| Compound | Functional | Average DOS within approximately ±0.4 eV of the Fermi level [states/eV per atom] | Degree of spin polarisation around E_F [%] | max. atomic spin moment m_s [Bohr magnetons] | experimental value |
|---|---|---|---|---|---|
| L12-ordered Fe₃Pt | PBEsol | 1.244 | -25.95 | 2.620 | ordered moment = 2.7 μB (ordered fcc, for Fe) |